We ran DFT (r2SCAN) on Cu2 O6 Sn1 Zn3 [P31m] and found that its density is 5.959 g/cm³, its mean distance to the nearest neighbour is 1.956 Å, its lattice constant a is 5.616 Å, its lattice constant c is 5.489 Å and its mean distance from the Sn site to its 4 nearest neighbours is 1.989 Å.
We ran DFT-PBEsol on C3 V2 W2 [C2/m] and found that its calculated band gap is 0.00 eV.
When Br2 Cl1 Ti1 [Amm2] ((100) in-plane biaxial strain of +0.5%) is calculated with HSE06+D3, the volume is 28.7 Å³ per atom.
We ran PBEsol+DMFT on SrCu2O3 [Pmmn] (at 20 GPa) and found that its largest lasting moment of a d shell in the paramagnet is 0.763 μB and its largest instantaneous moment of a d shell is 0.909 μB.